First-principles data

LaAlF6 in Fm-3m | r²SCAN | electron density of states mass: 28 m_e | effective density of conduction states at 300 K: 3.8e+21 per cm³ | distance to the next conduction band: 0.12 eV | hole mass: 6.2 m_e | hole density of states mass: 24 m_e | effective density of valence states at 300 K: 3e+21 per cm³
Sc3Ni20B6 in Fm-3m | r²SCAN | unscreened plasma energy of free electrons: 2.67 eV | lowest plasmon: 17.50 eV | plasmonic quality −ε1/ε2 at 633 nm: 0.14 | sunlight absorbed by an opaque piece: 41 % | daylight through a 10 nm film: 24 % | mean interband ε2 from 800 to 2500 nm: 49
Nb12VSn3 in #47 | r²SCAN | site moments (V): 0.86 μB
CsRbNaBi in P-3m1 | r²SCAN+rVV10 | distance to the next valence band: 0.00 eV
Nd5Cu5O13 in #10 | r²SCAN | mean Bader basin volume (Nd): 15.7 Å³ | mean Bader basin volume (Cu): 8.8 Å³ | mean Bader basin volume (O): 11.3 Å³
GdPd2Ge2 in #139 | r²SCAN | reflectance (450 nm): 38 % | reflectance (550 nm): 46 % | reflectance (633 nm): 54 % | reflectance (650 nm): 56 %
NaTmGe2O6 in #15 | r²SCAN (remark: 4f levels left out) | energy above hull: 4 meV/atom | density: 5.43 g/cm³
Ca2In4Bi3 in #12 | r²SCAN+rVV10 | mean Bader basin volume (Ca): 15.4 Å³ | mean Bader basin volume (In): 28.4 Å³ | mean Bader basin volume (Bi): 36.8 Å³
YN in P63/mmc | r²SCAN | field gradient Vzz (Y): -2.34 ×10²¹ V/m² | field gradient's asymmetry (Y): 0.00 | field gradient Vzz (N): -0.40 ×10²¹ V/m² | field gradient's asymmetry (N): 0.00 | quadrupole coupling size (N): 0.200 MHz | highest NQR line (N): 0.150 MHz
Y3RhPt2Ga2Sn in Amm2 | r²SCAN | colour CIELAB (L*): 75 | colour CIELAB (a*): -2 | colour CIELAB (b*): 0.00 | colour CIELAB (C*): 2
Ac2PaNpN6 in #14 | r²SCAN | energy above hull: 24 meV/atom | cohesive energy: 6.20 eV/atom | density: 10.48 g/cm³ | formation energy with spin-orbit coupling: -1.593 eV/atom
LiMgAlH6 in #102 | r²SCAN shifted to the HSE06 gap | refractive index at 589 nm (across c): 1.93 | refractive index at 589 nm (along c): 1.95
Ba2PdRuO6 in #87 | r²SCAN | plasma frequency: 1.82 eV | rms Fermi velocity: 2.42 ×10⁵ m/s | resistivity times mean free path: 36.4 ×10⁻¹⁶ Ω m² | lowest plasma frequency: 0.39 eV | highest plasma frequency: 2.21 eV | resistivity times mean free path along best axis: 24.6 ×10⁻¹⁶ Ω m²
Y2ScZrAs4 in #10 | r²SCAN | nearest neighbours (Sc–As): 2.76 Å | nearest neighbours (Zr–As): 2.76 Å | nearest neighbours (Y–As): 2.87 Å
SrCa5Mg3 in #193 | r²SCAN | mean Bader basin volume (Sr): 27.2 Å³ | mean Bader basin volume (Ca): 21.4 Å³ | mean Bader basin volume (Mg): 65.0 Å³
Cs2Pd3USe6 in #69 | r²SCAN+rVV10 shifted to the HSE06 gap | refractive index at long wavelengths: 2.63 | electronic permittivity: 6.89 | refractive index at 589 nm: 2.85 | birefringence at long wavelengths: 0.220 | birefringence at 589 nm: 0.265 | onset of direct absorption at 1 per μm: 1.67 eV